Simulation summary

formula & symmetry & case & method & result \\
\hline
W & Pm-3n & +1% uniaxial strain along [110] & PBEsol & density of states within about 0.2 eV of the Fermi energy 0.311 states/eV per atom; strain-induced change in total energy 1.576 meV/atom; uniaxial tensile stress (negative in compression) 3.163 GPa \\
gold indium telluride (AuInTe$_4$) & C2/m, monoclinic & -1.5% equibiaxial strain in (001) & optB86b-vdW & density of states within about 0.2 eV of the Fermi energy 0.497 states/eV per atom \\
Si$_2$GeSn & P3m1, trigonal & under 0.5 GPa & optB88-vdW & density of states within about 0.2 eV of the Fermi energy 0.120 states/eV per atom \\
WPtCuZn & F-43m & - & LDA & density of states within about 0.2 eV of the Fermi energy 0.837 states/eV per atom; average Fermi velocity 3.160 10⁵ m/s \\